Simulation summary

- ordered Hf0.5Zr0.25Ti0.25O2 (space group #111), V_Hf (q = 0) center, 24-site supercell, all Δμ = 0 relative to the elemental phases: optB86b-vdW (remark: doubtful: it includes the strain energy of another functional's geometry) formation energy 17.08 eV
- Hf3S2Se2Te2 (space group #5), Te_S (q = 0) center, 27-site supercell, all Δμ = 0 relative to the elemental phases: rev-vdW-DF2 formation energy 1.43 eV
- Li3TaO4 (space group P2/c), neutral Li vacancy (site 6 of 6), 48-atom cell, from the pure elements: r2SCAN meta-GGA formation energy 5.45 eV
- Pt4SSe5Te2 (space group P1), neutral Pt-on-Se antisite (site 3 of 5), 24-atom cell, from the pure elements: HSE06 hybrid DFT (remark: doubtful: it includes the strain energy of another functional's geometry) formation energy 0.86 eV
- Ag12Zn3Ga (space group P4/mmm), neutral Ag vacancy (site 5 of 5), 32-atom cell, from the pure elements: PET-OMat-S (machine-learned potential) formation energy 0.51 eV
- PtBa6S5 (space group #12), V_Ba (q = 0) center (site 2 of 2), 36-site supercell, all Δμ = 0 relative to the elemental phases: DFT-LDA (remark: doubtful: it includes the strain energy of another functional's geometry) formation energy 7.86 eV
- Pd3Ti2Te8Se2 (space group #156), Ti_Pd (q = 0) center (site 3 of 3), 45-site supercell, all Δμ = 0 relative to the elemental phases: r²SCAN+rVV10+SOC (remark: doubtful: it includes the strain energy of another functional's geometry) formation energy -1.19 eV
- TaPt2SSe5 (space group P3m1), neutral Se vacancy (site 5 of 5), 36-atom cell, from the pure elements: HSE06+D3(BJ) (remark: doubtful: it includes the strain energy of another functional's geometry) formation energy 2.45 eV
- Sn2Pb5S7 (space group #2), V_Pb (q = 0) center (site 2 of 3), 28-site supercell, all Δμ = 0 relative to the elemental phases: vdW-DF3-opt2 (remark: doubtful: it includes the strain energy of another functional's geometry) formation energy 1.71 eV
- ordered In0.8Ga0.2As0.6Sb0.4 (space group #8), As_i (q = 0) center, 30-site supercell, all Δμ = 0 relative to the elemental phases: r²SCAN+D3(BJ)-ATM (remark: doubtful: it includes the strain energy of another functional's geometry) formation energy 2.57 eV
- Nb3TiC3 (space group #160), V_Ti (q = 0) center, 28-site supercell, all Δμ = 0 relative to the elemental phases: r²SCAN+SOC formation energy 5.13 eV
- ZnRh2LaSi (space group #129), H_i (q = 0) center, 30-site supercell, all Δμ = 0 relative to the elemental phases: AM05 (remark: doubtful: it includes the strain energy of another functional's geometry) formation energy -0.02 eV
- Pb6S2Se3Te (space group P-1), neutral S vacancy, 36-atom cell, from the pure elements: DFT (PBEsol) formation energy 2.18 eV
- InSb5Se4Te5, In_Te (q = 0) center (site 3 of 5) in a sheet, 30-site supercell, all Δμ = 0 relative to the elemental phases: r²SCAN+D4+SOC (remark: doubtful: it includes the strain energy of another functional's geometry) formation energy 1.48 eV
- V4TaZr (space group #216), neutral vanadium on the tantalum site, 24-site supercell, all Δμ = 0 relative to the elemental phases: DFT (PBEsol) formation energy 0.78 eV
- TiNa2TeO6 (space group #148), Te_Ti (q = 0) center, 40-site supercell, all Δμ = 0 relative to the elemental phases: PET-OMat-S (machine-learned potential) formation energy 7.06 eV